First-principles data

r2SCAN+rVV10 predicts that the reaction N-H* + AlH3(NEtMe2) → N-AlH2(NEtMe2)* + H2 (first ligand exchange) on β-phase Si3N4(0001) at coverages of 6.0 NH2 nm⁻² and 6.0 NH nm⁻² (1.50 nm² cell) has a H–H separation in the transition state (bond formed in the reaction) of 1.30 Å, a TS bond length of the new Al-N bond of 1.91 Å, a saddle-point distance R(N···H) of the bond broken in the reaction of 1.13 Å, a saddle-point distance R(Al···H) of the bond broken in the reaction of 2.44 Å and a saddle-point imaginary-mode frequency (lower bound) of 389 cm⁻¹.
r2SCAN+rVV10 predicts that the reaction SnH3* + H* → SnH2* + H2(g) (elimination from an adsorbed fragment; the group's H leaves with the other site's H) at the two atoms of one dimer (Ge-SnH3 and Ge-H) on otherwise H-covered Ge(001)-2×1 (2.56 nm² cell) has a d(H–H) at the TS (bond formed) of 0.78 Å, a R(Sn-H) in the transition-state geometry, bond broken of 2.33 Å, a R(Ge-H) in the transition-state geometry, bond broken of 2.53 Å and a lower bound on the imaginary mode frequency at the first-order saddle point of 192 cm⁻¹.